First-principles data

| formula | symmetry | case | method | remark | result | experiment |
|---|---|---|---|---|---|---|
| zinc telluride ZnTe | - | -3% uniaxial deformation along [110] | DFT-LDA | - | calculated band-gap energy 0.75 eV | unstrained ZnTe (F-43m): band gap = 2.26 eV (bulk) |
| TiPt2NiSi4 | Pm | +0.8% biaxial strain in the (010) plane | GGA-PBE | - | density of electronic states g(E) within roughly 0.2 eV on either side of the Fermi level 0.597 states/eV per atom; E$_{strained}$ − E$_{unstrained}$ 0.983 meV per atom; mean in-plane stress (negative in compression) 1.348 GPa | - |
| ordered Sn$_{0.5}$Si$_{0.5}$O$_{2}$ | R-3m, no. 166 | - | SevenNet-0+D3(BJ) (machine-learned potential) | - | modulus of rigidity (Hill average) 25.07 GPa; polycrystalline Young's modulus (Hill) 69.43 GPa; elastic stiffness coefficient c$_{11}$ 133.8 GPa; elastic stiffness coefficient c$_{12}$ 70.38 GPa; elastic stiffness coefficient c$_{13}$ 77.50 GPa; elastic stiffness coefficient c$_{33}$ 208.0 GPa | - |
| In$_{6}$SbAs$_{2}$P$_{3}$ | P31m, no. 157 | biaxially strained by -2% in the (0001) plane | GFN1-xTB (tight binding) | - | atomic volume 27.4 Å^3/atom | - |
| rutile NiF$_{2}$ | P4$_{2}$/mnm, no. 136 | biaxially strained by +1.6% in the (001) plane | PBEsol+U | doubtful | orientationally averaged effective hole mass (harmonic average) 2.181 mₑ | - |
| ordered ZrSe$_{1.5}$Te$_{0.5}$ | - | 2D form | GGA-PBEsol | doubtful: the gap is so narrow that the bands may be inverted | average electron effective mass 0.67 mₑ | - |
| titanium zirconium sulfide TiZr$_{2}$S$_{6}$ | Immm, no. 71 | - | GGA-PBE | - | density of electronic states g(E) within roughly 0.2 eV on either side of the Fermi level 0.433 states/eV per atom; DOS spin polarization near E$_{F}$ 53.87 %; largest atomic spin magnetic moment 0.201 μ_B | - |
| SnSi$_{2}$O$_{6}$ | C2, no. 5 | - | rigid-ion Morse (force field) | - | atomic volume 14.8 Å^3/atom | - |